Simulation summary

As3In6P2Sb (space group No. 156) / PET-MAD-S 1.6 (machine-learned potential) / volume: 28.5 Å³ per atom
Pt2Co4AlGa5 (space group I4/mmm) / optB86b-vdW / calculated band gap: 0.00 eV
FeSi-type RhSn / HISS / calculated band gap: 0.00 eV
Pt4W (space group No. 87) / HSE / density of states within about 0.4 eV of the Fermi level: 0.588 states/eV per atom / highest zone-centre vibration of the computed cell: 181.6 cm⁻¹